Mn2AuAl (space group Pmmm); PBEsol; net magnetic moment μ: 1.49 μB/atom
Mn-Fe-Co-Ni compound MnFe₂CoNi₂ (space group P2/m, no. 10), (001) slab, film 12.2 angstroms in thickness; WC; net magnetic moment μ: 2.03 μB/atom
alpha′-FeCo; PBE; net magnetic moment μ: 2.28 μB/atom [observed: saturation moment per atom = 2.42 μB (ordered alloy)]
tetragonal Fe₂As (space group P4/nmm, no. 129), (100) slab, film 7.3 angstroms in thickness; r2SCAN+rVV10; net magnetic moment μ: 1.89 μB/atom
chromium tantalum selenide (CrTaSe₄) (space group Pmn2₁, no. 31); PBE; net magnetic moment μ: 0.47 μB/atom
manganese nickel titanium oxide (MnNiTi₂O₆) (space group R3, no. 146); PBEsol (remark: not the ground state); net magnetic moment μ: 0.70 μB/atom
Fe-Ni compound Fe₂Ni (space group P3̄m1, no. 164), (101̄0) slab, film 16.8 angstroms in thickness; LDA (remark: doubtful); net magnetic moment μ: 1.77 μB/atom
In-Co compound InCo (space group Pm3̄m, no. 221), (110) slab, film 8.7 angstroms in thickness; PBEsol; net magnetic moment μ: 0.18 μB/atom